DFT results

Al8 Cu3 Ru1 (space group C222, No. 21) / r2SCAN / density of states within about 0.4 eV of the Fermi energy: 0.373 states/eV per atom
La3FeC3 (space group Cmcm) / PBEsol+DMFT / largest paramagnetic-state d-shell local moment at long times: 0.468 μB / largest instantaneous d-shell magnetic moment: 1.754 μB / quasiparticle mass enhancement: 1.337
Ga7P4As3 (space group Cm), Ge substituting for As (site 2 of 3), 1 in 9 / PET-OMat-S (machine-learned potential) / substitution energy E_sub: 1.13 eV
Gd1 Pt1 Si1, film with its surfaces parallel to the (110) planes, with a thickness of about 7 Å / HSE06 / density of states within about 0.2 eV of the Fermi energy: 0.417 states/eV per atom / spin polarization near EF: 14.79 % / highest spin moment of any atom: 7.150 μB
Al1 B1 N1 P1 (space group R3m, No. 160), neutral P vacancy (V(P)), 64-atom simulation cell / HSE06+D3(BJ) (remark: doubtful) / net μ_spin per cell: 0.250 μB / highest spin moment of any atom: 0.039 μB
Al2Ge2O7 (space group P21/m), Si substituting for Ge (site 1 of 2), 1 in 8 / vdW-DF (remark: doubtful: it includes the strain energy of another functional's geometry) / substitution energy E_sub: -3.51 eV
ordered AlP0.4As0.6 (space group Imm2, No. 44) / HSE06 / theoretical energy band gap: 2.02 eV
RhPdAgIn (space group F-43m), (110) surface, 6.7 Å film / PBEsol / density of states within about 0.2 eV of the Fermi energy: 0.555 states/eV per atom
Bi2 Mn1 Ti4 (space group I4/mcm, No. 140) / PET-OMat-S (machine-learned potential) / mean atomic volume: 20.0 A^3/atom
Ba2RhIr3Sn4 (space group P-4m2), neutral Rh-on-Sn antisite (site 1 of 3), 30-atom cell / r2SCAN / density of states within about 0.4 eV of the Fermi energy: 0.619 states/eV per atom
F6 Ga1 Ni1 (space group R-3, No. 148) / PET-OMat-S (machine-learned potential) / Hill-averaged shear modulus GH: 42.55 GPa / polycrystalline Young's modulus (Hill): 96.70 GPa / elastic constant C11: 88.29 GPa / elastic constant C12: -9.95 GPa / elastic constant C13: 40.04 GPa / elastic constant C33: 128.2 GPa
Co1 Rh1 Ru1 (space group I4mm, No. 107), neutral Ru vacancy (V(Ru)), 27-atom simulation cell / r²SCAN+rVV10 / density of states within about 0.4 eV of the Fermi energy: 1.138 states/eV per atom / spin polarization near EF: -7.88 % / highest spin moment of any atom: 2.082 μB